Calculated properties

[optB86b-vdW] bilayer of GaSe-type Ga2SSe (S-Ga-Ga-Se from the bottom) on H-MoTe2 in AbA CaaC stacking, stacking order: bottom → top, anions: uppercase, in-plane lattices: strained to match (remark: not checked against measurements; sensitive to the choice of valence shells): energy relative to AbA BccB stacking = 12.54 meV per unit cell, distance from the top atomic plane of the lower layer to the bottom atomic plane of the upper layer = 3.346 Å